Computed values

Sc2TeS [R3m], +2% equibiaxial strain in (10-10), other strain components zero; r²SCAN; energy relative to the unstrained cell: 10.48 meV/atom; mean in-plane stress, positive in tension: 3.886 GPa
BaLaPd2P2 [P-3m1], -3.6% equibiaxial strain in (0001), other strain components zero; SevenNet-l3i5 (machine-learned potential); energy relative to the unstrained cell: 45.29 meV/atom; mean in-plane stress, positive in tension: -9.892 GPa
SnGe3Si6 [Imm2], +0.75% shear, axes [001] and [010]; r²SCAN; energy relative to the unstrained cell: 0.264 meV/atom; shear stress: 0.514 GPa
Cs4Tl4Te4SeS [P-1], -1.5% equibiaxial strain in (001); GAM; energy relative to the unstrained cell: 1.321 meV/atom; mean in-plane stress, positive in tension: -0.271 GPa
MoCo3Si4 [R3], -1.5% biaxial strain in the (10-10) plane; MACE-MPA-0 (machine-learned potential); energy relative to the unstrained cell: 6.510 meV/atom; mean in-plane stress, positive in tension: -5.970 GPa
Ti6CSe2 [C2/m], -3.6% equibiaxial strain in (001); SevenNet-l3i5 (machine-learned potential); energy relative to the unstrained cell: 21.75 meV/atom; mean in-plane stress, positive in tension: -6.361 GPa
ScWMo4 [C2/m], +1% uniaxial strain along [001]; PET-MAD-S 1.6 (machine-learned potential); energy relative to the unstrained cell: 1.241 meV/atom; uniaxial stress, positive in tension: 2.467 GPa
Pb6CdS7 [I4/mmm], +1% equibiaxial strain in (001); GGA-PBEsol; energy relative to the unstrained cell: 2.091 meV/atom; mean in-plane stress, positive in tension: 1.402 GPa
CrV3P4 [Pm], +2% equibiaxial strain in (001), other strain components zero; r²SCAN (remark: doubtful); energy relative to the unstrained cell: 10.70 meV/atom
CuFeBr2I2 [P1], -2% equibiaxial strain in (010); PET-OMat-S (machine-learned potential); energy relative to the unstrained cell: 1.572 meV/atom; mean in-plane stress, positive in tension: -0.357 GPa
C54 TiGe2, uniaxial [010] strain of +3%; PET-MAD-S 1.6 (machine-learned potential); energy relative to the unstrained cell: 6.950 meV/atom; uniaxial stress, positive in tension: 4.490 GPa
inverse spinel Mg2TiO4 [Imma], +3% equibiaxial strain in (010); rigid-ion Morse (force field); energy relative to the unstrained cell: 17.00 meV/atom; mean in-plane stress, positive in tension: 7.882 GPa
Fe13Ge3 [Pm-3m], +1.5% biaxial strain in the (001) plane, other dimensions held; r²SCAN (remark: doubtful); energy relative to the unstrained cell: 4.789 meV/atom; mean in-plane stress, positive in tension: 4.441 GPa
Ti2PtNiSi2 [R3m], +2.4% uniaxial strain along [11-20], other dimensions held; SCAN+rVV10; energy relative to the unstrained cell: 8.399 meV/atom; uniaxial stress, positive in tension: 7.026 GPa
CdHg3Zn4Se8 [P3m1], -1.6% equibiaxial strain in (10-10); GGA-PBEsol; energy relative to the unstrained cell: 3.422 meV/atom; mean in-plane stress, positive in tension: -1.372 GPa
Mg2Zn3O5 [Imm2], -4.5% equibiaxial strain in (001), other strain components zero; rigid-ion Morse (force field); energy relative to the unstrained cell: 49.12 meV/atom; mean in-plane stress, positive in tension: -16.39 GPa